First-principles data

Q: What does transition-state theory on rev-vdW-DF2//r2SCAN+rVV10 give for the reaction O-H* + MoO2Br2 → O-MoO2Br* + HBr at a full inhibitor layer of (dimethylamino)trimethylsilane (bound by SiMe3(NMe2) + H* → SiC3H9* + C2H7N; 2.8 per nm²), less one molecule per cell, on amorphous SiO₂ with 4.1×10¹⁴ OH/cm² (1.45 nm² cell, gas at 10 Pa) (remark: not checked against measurements; one patch of a glass that a learned potential made; the slab has a lower form; with estimated vibrations)?
A: The Arrhenius activation energy Ea with the adsorbed state as initial state, T = 400 °C is 0.72 eV, the log10[k(400 °C)/s⁻¹] for the adsorbed precursor state reacting is 7.3, the log10(k_rev/s⁻¹) at 400 °C is 9.0, the −kB d ln k_des/d(1/T) of the gaseous product at 400 °C is 0.23 eV, the log10(k_des/s⁻¹) of the gaseous product at 400 °C is 13.0 and the log10 of the fraction of impinging molecules that react at 400 °C is -7.2.